Q: What does WC give for the (110) surface of 3C-SiC (space group F-43m) (9.2 Å film, hydrogen-capped) (remark: doubtful: it includes the strain energy of another functional's geometry)?
A: The surface energy relative to the bulk and H2 molecules is -0.088 J/m².

Q: What does PET-MAD-S 1.6 (machine-learned potential) give for wurtzite Si0.5Ge0.5(11-20) (hydrogen-terminated film, 7.8 Å thick)?
A: The surface energy relative to the bulk and H2 molecules is 0.313 J/m².

Task: estimate the DFT-PBE result for the (001) surface of diamond cubic Si (space group Fd-3m) (6.8 Å film, hydrogen-capped).
Answer: surface energy relative to the bulk and H2 molecules 0.466 J/m²

Q: What does SevenNet-l3i5 (machine-learned potential) give for diamond-cubic Ge(111) (space group Fd-3m) (hydrogen-terminated film, 6.7 Å thick)?
A: The surface energy relative to the bulk and H2 molecules is 0.347 J/m².